Formula, System, Functional, Remark, Result
single Hf-for-Al substitution in the terminating Al plane of Al3Ti(110), -, BEEF-vdW on rescaled rev-vdW-DF2 geometries, the same calculation in rev-vdW-DF2 missed its lab check on pure metals, "substitution energy (Hf taken from solid Hf, Al returned to solid Al) 1.27 eV; segregation energy (from the like site 5.4 Å deep, negative if this site is favored) 0.08 eV"
(100) face of iridium with one oxygen atom incorporated substitutionally in its first atomic layer, O relaxes off the site, BEEF-vdW on rescaled rev-vdW-DF2 geometries, "the same calculation in rev-vdW-DF2 missed its lab check on pure metals; the real surface reconstructs, unlike this one; metastable, as the impurity lies lower away from the site", "substitution energy (O taken from gaseous H2O minus H2, Ir returned to solid Ir) 1.11 eV; segregation energy (from the like site 3.8 Å deep, negative if this site is favored) -3.29 eV"
Si-terminated tetragonal WSi2(112) with one W atom 3.1 Å below the surface replaced by In, -, rev-vdW-DF2, "this method missed its lab check on pure metals; metastable, as a structure with a displaced host atom lies lower", "substitution energy (In taken from gaseous InH3 minus 3/2 H2, W returned to solid W) 1.36 eV; segregation energy (from the like site 5.1 Å deep, negative if this site is favored) -0.57 eV"
single N-for-Ti substitution 1.0 Å under the terminating Si plane of C54 TiSi2(111), "axes a < b < c, N relaxes off the site", r2SCAN+rVV10 on rescaled rev-vdW-DF2 geometries, the same calculation in rev-vdW-DF2 missed its lab check on pure metals; the clean surface is partly reconstructed, "substitution energy (N taken from gaseous NH3 minus 3/2 H2, Ti returned to solid Ti) 2.43 eV; segregation energy (from the like site 4.7 Å deep, negative if this site is favored) -2.15 eV"
single W-for-Al substitution in the terminating Al plane of Al3Ta(110), -, RPBE on rescaled rev-vdW-DF2 geometries, the same calculation in rev-vdW-DF2 missed its lab check on pure metals, "substitution energy (W taken from solid W, Al returned to solid Al) 2.53 eV; segregation energy (from the like site 5.3 Å deep, negative if this site is favored) 0.78 eV"
single As dopant replacing a host atom 4.6 Å under the Mo(100) surface, -, BEEF-vdW on rescaled rev-vdW-DF2 geometries, the same calculation in rev-vdW-DF2 missed its lab check on pure metals, "substitution energy (As taken from gaseous AsH3 minus 3/2 H2, Mo returned to solid Mo) 0.08 eV"
Hf_Ru defect 2.2 Å beneath the CsCl-type RuSi(110) surface with mixed Ru/Si termination, -, rev-vdW-DF2, this method missed its lab check on pure metals, "substitution energy (Hf taken from solid Hf, Ru returned to solid Ru) 0.80 eV; segregation energy (from the like site 4.2 Å deep, negative if this site is favored) -0.78 eV"
Pt_Rh substitutional defect 0.5 Å beneath the Si-terminated MnP-type RhSi(011) surface, axes b < a < c, r2SCAN+rVV10 on rescaled rev-vdW-DF2 geometries, the same calculation in rev-vdW-DF2 missed its lab check on pure metals, "substitution energy (Pt taken from solid Pt, Rh returned to solid Rh) -0.10 eV; segregation energy (from the like site 3.3 Å deep, negative if this site is favored) -0.21 eV"
Zn in place of one Si atom in the top plane of the Si-terminated hexagonal MoSi2(10-11) surface, -, r2SCAN+rVV10 on rescaled rev-vdW-DF2 geometries, the same calculation in rev-vdW-DF2 missed its lab check on pure metals, "substitution energy (Zn taken from solid Zn, Si returned to solid Si) 0.87 eV; segregation energy (from the like site 4.5 Å deep, negative if this site is favored) -0.03 eV"
one Mg atom filling a single Si vacancy 2.5 Å beneath the Ni/Si-terminated (111) facet of NiSi, axes b < a < c, rev-vdW-DF2, this method missed its lab check on pure metals, "substitution energy (Mg taken from solid Mg, Si returned to solid Si) 0.67 eV; segregation energy (from the like site 4.9 Å deep, negative if this site is favored) 0.04 eV"
(10-10) face of ruthenium with one germanium atom incorporated substitutionally in its first atomic layer, -, rev-vdW-DF2, this method missed its lab check on pure metals, "substitution energy (Ge taken from solid Ge, Ru returned to solid Ru) -1.78 eV; segregation energy (from the like site 4.6 Å deep, negative if this site is favored) -2.11 eV"
single Ta dopant replacing a host atom 4.7 Å under the Al(111) surface, -, r2SCAN+rVV10 on rescaled rev-vdW-DF2 geometries, the same calculation in rev-vdW-DF2 missed its lab check on pure metals, "substitution energy (Ta taken from solid Ta, Al returned to solid Al) -0.95 eV"
H in place of one Rh atom 2.2 Å below the Rh(111) surface, "H sits at the side of the vacancy, whose formation is included", RPBE on rescaled rev-vdW-DF2 geometries, the same calculation in rev-vdW-DF2 missed its lab check on pure metals, "substitution energy (H taken from gaseous ½ H2, Rh returned to solid Rh) 1.39 eV; segregation energy (from the like site 4.3 Å deep, negative if this site is favored) -0.45 eV"
Ga in place of one Ni atom 3.8 Å below the Ni-terminated δ-Ni2Si(100) surface, "axes b < a < c, Ga relaxes off the site", BEEF-vdW on rescaled rev-vdW-DF2 geometries, the same calculation in rev-vdW-DF2 missed its lab check on pure metals; the clean slab may be magnetic; a host atom moved far off its site, "substitution energy (Ga taken from gaseous GaH3 minus 3/2 H2, Ni returned to ferromagnetic solid Ni) -0.01 eV"
one Ti atom filling a single Ir vacancy 4.4 Å beneath the Al/Ir-terminated (110) facet of IrAl, -, rev-vdW-DF2, this method missed its lab check on pure metals, "substitution energy (Ti taken from solid Ti, Ir returned to solid Ir) 1.54 eV"
P_Cu defect 3.5 Å beneath the Al-terminated (001) surface of θ-CuAl2, -, BEEF-vdW on rescaled rev-vdW-DF2 geometries, the same calculation in rev-vdW-DF2 missed its lab check on pure metals, "substitution energy (P taken from gaseous PH3 minus 3/2 H2, Cu returned to solid Cu) 0.96 eV"
As in place of one N atom 0.8 Å below the N-terminated ε-TaN(10-11) surface, As relaxes off the site, BEEF-vdW on rescaled rev-vdW-DF2 geometries, the same calculation in rev-vdW-DF2 missed its lab check on pure metals, "substitution energy (As taken from gaseous AsH3 minus 3/2 H2, N returned to gaseous NH3 minus 3/2 H2) -0.12 eV; segregation energy (from the like site 4.8 Å deep, negative if this site is favored) -4.58 eV"
Al substituting for one Co atom at a depth of 3.0 Å in Co/Si-terminated CoSi(100), -, rev-vdW-DF2, this method missed its lab check on pure metals; the clean slab may be magnetic, "substitution energy (Al taken from solid Al, Co returned to ferromagnetic solid Co) 1.24 eV"
Rh on Ta's site in amorphous Ta39Al14N47, mean over sites, r2SCAN meta-GGA, not checked against measurements; a learned potential made the glass, substitution energy (against bulk Rh and bulk Ta) 1.40 eV
single Pt-for-Al substitution in the terminating Al plane of RuAl(100), -, rev-vdW-DF2, this method missed its lab check on pure metals, "substitution energy (Pt taken from solid Pt, Al returned to solid Al) 1.21 eV; segregation energy (from the like site 5.8 Å deep, negative if this site is favored) -0.63 eV"
Ti in place of one Ni atom 2.1 Å below the Al/Ni-terminated NiAl(110) surface, -, RPBE on rescaled rev-vdW-DF2 geometries, the same calculation in rev-vdW-DF2 missed its lab check on pure metals, "substitution energy (Ti taken from solid Ti, Ni returned to ferromagnetic solid Ni) 1.38 eV; segregation energy (from the like site 4.2 Å deep, negative if this site is favored) -0.16 eV"
Ir in place of one Cu atom 4.1 Å below the Cu(111) surface, -, r2SCAN+rVV10 on rescaled rev-vdW-DF2 geometries, the same calculation in rev-vdW-DF2 missed its lab check on pure metals, "substitution energy (Ir taken from solid Ir, Cu returned to solid Cu) 0.17 eV"
one C-for-Si substitution 5.1 Å deep in PtSi(011) with Si termination, "axes b < a < c, C relaxes off the site", r2SCAN+rVV10 on rescaled rev-vdW-DF2 geometries, the same calculation in rev-vdW-DF2 missed its lab check on pure metals, "substitution energy (C taken from gaseous CH4 minus 2 H2, Si returned to solid Si) 5.17 eV"
Si-terminated IrSi(011) with one Ir atom 0.8 Å below the surface replaced by N, "axes b < a < c, N relaxes off the site", RPBE on rescaled rev-vdW-DF2 geometries, "the same calculation in rev-vdW-DF2 missed its lab check on pure metals; run without spin, though it may be magnetic", "substitution energy (N taken from gaseous NH3 minus 3/2 H2, Ir returned to solid Ir) 2.85 eV"
Si-terminated TaSi2(10-12) with one Ta atom 3.3 Å below the surface replaced by C, C relaxes off the site, BEEF-vdW on rescaled rev-vdW-DF2 geometries, the same calculation in rev-vdW-DF2 missed its lab check on pure metals; a host atom moved far off its site, "substitution energy (C taken from gaseous CH4 minus 2 H2, Ta returned to solid Ta) 5.68 eV"
C in place of one Co atom 3.8 Å below the Co/Si-terminated CoSi2(110) surface, -, BEEF-vdW on rescaled rev-vdW-DF2 geometries, the same calculation in rev-vdW-DF2 missed its lab check on pure metals, "substitution energy (C taken from gaseous CH4 minus 2 H2, Co returned to ferromagnetic solid Co) 4.26 eV"
single As dopant replacing a host atom 4.6 Å under the Nb(110) surface, -, rev-vdW-DF2, this method missed its lab check on pure metals, "substitution energy (As taken from gaseous AsH3 minus 3/2 H2, Nb returned to solid Nb) -1.92 eV"
Ti substituting for one Al atom at a depth of 4.1 Å in Al/Co-terminated CoAl(110), -, BEEF-vdW on rescaled rev-vdW-DF2 geometries, the same calculation in rev-vdW-DF2 missed its lab check on pure metals, "substitution energy (Ti taken from solid Ti, Al returned to solid Al) 0.04 eV"